We ran PBEsol ΔSCF on r²SCAN+rVV10 geometries on a C atom (in C9H21O3Ti; bonded to H, O and 2 C; C-O 1.44 Å, C-C 1.51 to 1.52 Å; one of 2 alike) of the adsorbed product of the step O-H* + Ti(OiPr)4 → O-Ti(OiPr)3* + iPrOH on OH-terminated β-Ga₂O₃(010) with 5.8 terminal and 5.8 bridging hydroxyls per nm² (coverage = 0.73/nm2) (remark: not checked against measurements; the product may have lower forms) and found that its core-level C 1s binding-energy shift (relative to C bonded to H, O and 2 C in gaseous Ti(OiPr)4) is -0.61 eV. We ran r²SCAN ΔSCF on r²SCAN+rVV10 geometries on a C atom (in CH3; bonded to 3 H, and to P of the surface) of reacted InMe3 (split into C2H6In (on In and P) and CH3 (on P)) on clean InP(110) (coverage = 0.68/nm2) (remark: not checked against measurements; other products may be lower) and found that its C 1s core-level shift (CLS) referenced to C with 3 H and one In as bonded neighbors in the free TMIn molecule is 0.25 eV, its initial-state part of the C 1s shift relative to C bonded to 3 H and In in gaseous InMe3 is 1.77 eV and its relaxation contribution to the C 1s BE shift relative to C bonded to 3 H and In in the free InMe3 molecule is -1.52 eV. When a C atom (in C4H12HfN2; bonded to 3 H and N; one of 4 alike) of the adsorbed product of the step Hf(NMe2)3* → Hf(NMe2)2* + NMe2* (earlier: Hf(NMe2)4 dissociates at its bond to NMe2) on InGaZnO₄ (amorphous, bare surface) (coverage = 0.86/nm2) is calculated with PBEsol ΔSCF on r²SCAN+rVV10 geometries (remark: not checked against measurements; one small patch, and a learned potential made the glass; the product may have lower forms), the core-level shift of C 1s, referenced to C bonded to 3 H and N in isolated Hf(NMe2)4, mean of 8 such atoms is 0.15 eV. We ran r²SCAN ΔSCF on r²SCAN+rVV10 geometries on a C atom (bonded to 3 H and C; one of 8 alike) of intact adsorbed Hf(OiPr)4 on pristine molybdenum (110) substrate (coverage = 0.65/nm2) (remark: not checked against measurements) and found that its core-level C 1s binding-energy shift (relative to C bonded to 3 H and C in gaseous Hf(OiPr)4, after adding the adsorbate-free surface's work function) is -0.66 eV, its initial-state part of the C 1s shift (relative to C bonded to 3 H and C in gaseous Hf(OiPr)4, after adding the adsorbate-free surface's work function) is 1.33 eV and its final-state (screening) part of the C 1s shift (relative to C bonded to 3 H and C in gaseous Hf(OiPr)4, after adding the adsorbate-free surface's work function) is -1.99 eV. We ran r²SCAN ΔSCF on r²SCAN+rVV10 geometries on a C atom (bonded to 3 H and C) of intact adsorbed EtSH on clean β-Si₃N₄(10-10) surface (coverage = 0.76/nm2) (remark: not checked against measurements) and found that its E_b(C 1s) − E_b(1s of C bonded to 3 H and C in gaseous EtSH) is 0.23 eV, its initial-state part of the C 1s shift (relative to C bonded to 3 H and C in gaseous EtSH) is 1.28 eV and its final-state (screening) part of the C 1s shift (relative to C bonded to 3 H and C in gaseous EtSH) is -1.05 eV. We ran RPBE ΔSCF on r²SCAN+rVV10 geometries on a C atom (in C12H30MoN4; bonded to N and 3 C; one of 2 alike) of reacted Mo(NtBu)2(NMe2)2 (split into C10H24MoN3 (on W) and C2H6N (on W)) on bare W(110) (coverage 0.67 per nm²) (remark: not checked against measurements; other products may be lower) and found that its core-level C 1s binding-energy shift (relative to C bonded to N and 3 C in gaseous Mo(NtBu)2(NMe2)2, after adding the adsorbate-free surface's work function) is -0.38 eV. When a C atom (in C4H12N2Ti; bonded to 3 H and N; one of 4 alike) of the adsorbed product of the step O-H* + O-Ti(NMe2)3* → (O)2Ti(NMe2)2* + HNMe2 (earlier: Ti(NMe2)4 binds at O-H and loses NMe2 as HNMe2) on hydroxylated hexagonal La2O3(0001), with 10.0 OH per nm² (coverage 0.83 per nm²) is calculated with r²SCAN ΔSCF on r²SCAN+rVV10 geometries (remark: not checked against measurements; one of several forms of this termination; the surface is metastable, as it has a lower form; the product may have lower forms; a little less sure, as it converged slowly), the carbon 1s core-level binding-energy shift relative to C bonded to 3 H and N in gaseous Ti[N(CH3)2]4, mean of 8 atoms of this kind is -1.07 eV and the final-state (screening) part of the C 1s shift (relative to C bonded to 3 H and N in gaseous Ti(NMe2)4, a mean over 8 such atoms) is -0.74 eV. We ran HSE06 ΔSCF on a C atom (bonded to 1 B at 1.66 Å and 3 Si at 1.88 to 1.98 Å; bonded to the added B; 1.3 Å into the 4H-SiC from the interface at the Si face (0001) of 4H-SiC) at a Si dangling bond (backed by three C) with B in place of the Si (charge 0; 1.2 Å into the 4H-SiC from the interface at the Si face (0001) of 4H-SiC) in a stack of SiO2 on the polar faces of 4H-SiC (remark: atoms' shifts narrowly missed their lab check; one small model of the interface) and found that its C 1s binding energy shift with respect to the average in the interior of defect-free 4H-SiC is 0.42 eV. When a C atom (bonded to 2 H, C and Zn, and to Al of the surface; C-C 1.55 Å, C-Zn 1.98 Å, C-surface Al 2.27 Å) of intact adsorbed ZnEt2 on F-covered AlN(0001) (3 F per 4 topmost Al) (coverage = 1.00/nm2) is calculated with PBEsol ΔSCF on r²SCAN+rVV10 geometries (remark: not checked against measurements; the slab has an unscreened polarization field; at best metastable, as a reacted form is lower; a bond of the surface opens), the C 1s chemical shift relative to C bonded to 2 H, C and Zn in gas-phase Zn(C2H5)2 is 1.45 eV. When a C atom (bonded to 3 H and C; one of 4 alike) of intact adsorbed Si(OEt)4 on bare Al(111) (coverage 0.91 per nm²) is calculated with r²SCAN ΔSCF on r²SCAN+rVV10 geometries (remark: not checked against measurements; the hole is probably overscreened in this small cell; a charge-transfer final state, so the main line may lie higher), the core-level C 1s binding-energy shift (relative to C bonded to 3 H and C in gaseous Si(OEt)4, after adding the adsorbate-free surface's work function) is 0.11 eV and the final-state (screening) part of the C 1s shift (relative to C bonded to 3 H and C in gaseous Si(OEt)4, after adding the adsorbate-free surface's work function) is -1.14 eV. We ran PBEsol ΔSCF on r²SCAN+rVV10 geometries on a C atom (in a molecule with no bond to the surface; bonded to 3 H and C; one of 3 alike) of intact adsorbed GaEt3 on pristine CoSi₂(111) terminated by a complete Si–Co–Si triple layer (coverage = 0.91/nm2) (remark: not checked against measurements; at best metastable, as a reacted form is lower) and found that its C 1s CLS (reference: C bonded to 3 H and C in gas-phase Et3Ga, work function φ of the adsorbate-free surface added) is -1.62 eV. We ran r²SCAN ΔSCF on r²SCAN+rVV10 geometries on a C atom (bonded to 3 H and N; one of 2 alike) of intact adsorbed 1,3-dimethylimidazol-2-ylidene on pristine cobalt (0001) substrate (coverage = 1.19/nm2) (remark: not checked against measurements; the hole is probably overscreened in this small cell) and found that its core-level C 1s binding-energy shift (relative to C bonded to 3 H and N in gaseous IMe, after adding the adsorbate-free surface's work function) is -0.76 eV and its final-state (screening) part of the C 1s shift (relative to C bonded to 3 H and N in gaseous IMe, after adding the adsorbate-free surface's work function) is -2.55 eV. When a C atom (in C9H21O3Ti; bonded to 3 H and C; one of 6 alike) of the adsorbed product of the step O-H* + Ti(OiPr)4 → O-Ti(OiPr)3* + iPrOH on OH-terminated bixbyite In₂O₃(111) with a bridging OH density of 3.4 nm⁻² (coverage = 0.56/nm2) is calculated with r²SCAN ΔSCF on r²SCAN+rVV10 geometries (remark: not checked against measurements; the product may have lower forms), the core-level C 1s binding-energy shift (relative to C bonded to 3 H and C in gaseous Ti(OiPr)4) is -0.76 eV, the initial-state part of the C 1s shift (relative to C bonded to 3 H and C in gaseous Ti(OiPr)4) is 0.07 eV and the final-state (screening) part of the C 1s shift (relative to C bonded to 3 H and C in gaseous Ti(OiPr)4) is -0.83 eV. When a C atom (in CO2; bonded to 2 O, and to N of the surface) of reacted CO2 (turned into CH2NO2 (with NH2 from the slab, on Hf)) on aminated m-HfO₂(001) with 3.8 bridging NH₂/nm² and 3.8 bridging OH/nm² (coverage = 0.95/nm2) is calculated with HSE06 ΔSCF on r²SCAN+rVV10 geometries (remark: not checked against measurements; the surface is metastable, as it has a lower form; other products may be lower; less sure, as electrons probably drifted into a level that the hole pulls down), the E_B(C 1s) − E_B(C 1s of C bonded to 2 O in gas-phase CO₂) is -3.37 eV. When a C atom (in C9H24HfN3; bonded to 3 H and N; one of 3 alike) of the adsorbed product of the step Hf(NEtMe)4 → Hf(NEtMe)3* + NEtMe* on pristine wurtzite ZnO(10-10) (coverage = 0.75/nm2) is calculated with HSE06 ΔSCF on r²SCAN+rVV10 geometries (remark: not checked against measurements; the product may have lower forms), the core-level C 1s binding-energy shift relative to C bonded to 3 H and N in gaseous Hf(NEtMe)4, a mean over 4 such atoms is 0.00 eV. When a C atom (bonded to 3 H and Ga; one of 3 alike) of intact adsorbed GaMe3 on hydroxylated anatase TiO2(001), with 4.7 terminal OH per nm² (coverage 0.78 per nm²) is calculated with r²SCAN ΔSCF on r²SCAN+rVV10 geometries (remark: not checked against measurements; the real surface's full reconstruction is left out), the C 1s XPS chemical shift vs. gas-phase Ga(CH3)3 (C bonded to 3 H and Ga) is -1.06 eV, the initial-state C 1s CLS vs. C bonded to 3 H and Ga in gas-phase GaMe3 is 0.05 eV and the screening (final-state) component of the C 1s XPS shift relative to C bonded to 3 H and Ga in free Ga(CH3)3 molecules is -1.11 eV.